Simulation summary

Q: What does PBEsol ΔSCF on r2SCAN+rVV10 geometries give for a surface Si atom (bonded to 3 Si, and to Al of the adsorbate; 0.1 Å above the adsorbate-free surface's top heavy atom) beside the adsorbed product of the step Si-H* + AlEt3 → Si-AlEt2* + C2H6 on H-terminated Si(100)-(2×1) (one H per dimer atom) (θ = 0.85 nm⁻²) (remark: its lab check passed, but had no case like this; the product may have lower forms)?
A: The silicon 2p3/2 ionisation energy referred to the adsorbate-free surface's vacuum level after calibration against a single measured line is 103.81 eV and the ΔE_B(Si 2p3/2) relative to the substrate line is -0.18 eV.